Computed values

crystal, symmetry, system, method, remark, result
"initially bare Cu(111), then modified (added F: 1.5 per nm²)", -, "recoil ejection of F from the surface, kick along the outward normal to the F atom, which has 3 F-Cu bonds to the surface and is outermost, 0.66 nm² cell at 0 K", r2SCAN molecular dynamics, not checked against measurements, estimated outward kinetic energy of the ejected F atom after a recoil of 6.109 eV 1.90 eV
gas-phase dissociative electron attachment e⁻ + Zr(NH2)2(NMe2) → Zr(NH2)(NMe2) + NH2⁻, -, -, B2GP-PLYP-D3(BJ)//ωB97X-D3(BJ), not checked against measurements; a ground state's spin is unsure, thermodynamic threshold (T = 0 K) 3.91 eV
gas-phase reaction In(OiPr) → InH + Me2CO, -, -, transition-state theory on ωB97M(2)//ωB97M-V, not checked against measurements; the saddle lies below the separated products, "log10 of the first-order rate coefficient at the high-pressure limit, in s⁻¹, at 200 °C -1.3; log10 of the first-order rate coefficient at the high-pressure limit, in s⁻¹, at 300 °C 1.2; log10 of the first-order rate coefficient at the high-pressure limit, in s⁻¹, at 400 °C 3.0"
clean W(110), -, "reaction [CH3O3S]* + HfCp(NMe2)3 → NMe2* + [CH3O3S]Hf(C5H5)(NMe2)2* (HfCp(NMe2)3 = (cyclopentadienyl)tris(dimethylamido)hafnium) at a full inhibitor layer of methanesulfonic acid (bound by MeSO3H → CH3SO3* + ½ H2; 6.1 per nm²), lateral cell area: 1.48 nm²", optB88-vdW//r2SCAN+rVV10, "not checked against measurements; from a constrained structure, not a true saddle", transition-state energy relative to the separated reactants 8.28 eV; activation barrier relative to the adsorbed state 9.30 eV
the gas-phase dissociation Se(SiMe3)⁺ → Se⁺ + SiMe3, -, -, ωB97M-V//ωB97X-D3(BJ), not checked against measurements, reaction energy for dissociation at 0 K 4.80 eV
surface reaction CH₃CO* + O* ⟶ CH₂CO* + OH* on the Ru(101̄5) slab, -, -, r2SCAN+rVV10//rev-vdW-DF2, not checked against measurements, ΔE of reaction with adsorbates at infinite separation 0.03 eV
BHI2 adsorbed on Mo(110), -, -, optB88-vdW//rev-vdW-DF2, "the same calculation in rev-vdW-DF2 missed its lab check on binding energies; some starts fell apart, so it may be short-lived", adsorption free energy in the harmonic approximation at 200 °C and 10 Pa -0.09 eV; adsorption free energy in the harmonic approximation at 300 °C and 10 Pa 0.17 eV; adsorption free energy in the harmonic approximation at 400 °C and 10 Pa 0.42 eV
amorphous HfO₂ with 6.7×10¹⁴ OH/cm², -, "reaction MoOF4 → MoOF3* + F*, lateral cell area: 1.19 nm²", r2SCAN+rVV10, this method missed its lab check on barriers; a higher saddle may lie on the way; includes a rearrangement of the surface; one patch of a glass that a learned potential made; other bonds change too; the adsorbed molecule has a nearly broken bond, activation barrier relative to the adsorbed state 0.89 eV
gaseous CF3CH2⁺, -, "singlet, rearranged, cation of: 2,2,2-trifluoroethyl radical", ωB97X-D3(BJ), -, zero-point energy correction 1.134 eV; lowest harmonic wavenumber ν̃_min 130 cm⁻¹; highest harmonic vibrational frequency 3050 cm⁻¹
"amorphous InGaZnO₄ bearing 6.9 OH per nm², with adsorbed ClF₃", -, "coverage 0.86 per nm², reacted: split into OF2Cl (with O from the surface, on In) and F (on In), 1 Cl-F bond opened", HSE06-D3//r2SCAN+rVV10, "not checked against measurements; one small patch, and a learned potential made the glass; the surface is metastable, as it has a lower form; other products may be lower", adsorption energy of the reacted state relative to the gas-phase molecule (negative if exothermic) -2.20 eV
"Zn₀.₆₇Mg₀.₃₃O in the flat-layer P6_3/mmc-type hexagonal structure (planarity imposed), cation sites 2.08% occupied by Ti and 2.08% vacant for charge neutrality", -, "unstressed, disorder represented by a single Zn₃₀Mg₁₆TiO₄₈ quasirandom cell", r2SCAN+rVV10, not checked against measurements, a lattice parameter 3.440 Å; cell length c 4.330 Å
gallium (Ga), "Cmcm, #63", "geometry optimized at the r²SCAN level, axis convention a < c < b", r2SCAN + spin-orbit coupling, the lattice has imaginary phonons at 295 K in one or more functionals, areal ballistic conductance for transport normal to the (111) plane 1.08 ×10¹⁵ S/m²